- two-atom system of uncharged Na and In in free space, lowest electronic state found, interaction energy divided by the bare nuclear Coulomb repulsion: scalar-relativistic r2SCAN (remark: not checked against measurements) Coulomb screening factor for atoms 1.1 Å apart 0.00872, Coulomb screening factor for atoms 1.2 Å apart 0.00614, Coulomb screening factor for atoms 1.3 Å apart 0.00438, Coulomb screening factor for atoms 1.4 Å apart 0.00318, Coulomb screening factor for atoms 1.5 Å apart 0.00234, Coulomb screening factor for atoms 1.6 Å apart 0.00175
- SiCl3I(ads) → SiCl3(ads) + I(ads) on Si-terminated RhSi(011) (MnP type, axes b < a < c): RPBE//rev-vdW-DF2 (remark: only an estimate, as no saddle converged; the reactant is unbound in this method, so this means little) forward barrier Ea,fwd, referenced to the adsorbed reactant 0.44 eV